Computed values

[rigid-ion Morse (force field)] Zn2SnGe2O8 [C2/m] (remark: doubtful: the cell and its end members may not have kept one structure): mixing enthalpy with respect to C2/m Zn2Ge3O8 and C2/m Zn2Sn3O8 = 34.75 meV/atom